Calculated properties

Crystal; Space group; Functional; Result
SrCa3Y2O6; #8; r²SCAN; "average distance between Ca and its 6 nearest neighbours 2.420 Å; average distance between Sr and its 6 nearest neighbours 2.513 Å"
SrCaAg2O4; P-1; r²SCAN; average distance between Ca and its 6 nearest neighbours 2.406 Å
SrCa5HfO8; #71; r²SCAN; average distance between Ca and its 6 nearest neighbours 2.417 Å
SrCaLa2Ag2Te6; #6; r²SCAN; "average distance between Ca and its 6 nearest neighbours 3.200 Å; average distance between Sr and its 6 nearest neighbours 3.281 Å"
Ca5NbO6; #12; r²SCAN; average distance between Ca and its 6 nearest neighbours 2.379 Å
Ca6SeTe5; #12; HSE; average distance between Ca and its 6 nearest neighbours 3.158 Å
Ca2ScAgTe4; #10; HSE; average distance between Ca and its 6 nearest neighbours 3.170 Å
CaEuGeAs2; #8; GGA-PBEsol; "average distance between Ca and its 6 nearest neighbours 3.050 Å; average distance between Eu and its 6 nearest neighbours 3.057 Å"
Sr5CaSSe3Te2; #8; HSE; "average distance between Ca and its 6 nearest neighbours 3.113 Å; average distance between Sr and its 6 nearest neighbours 3.182 Å"
CdCa4O5; C2/m; r²SCAN; average distance between Ca and its 6 nearest neighbours 2.391 Å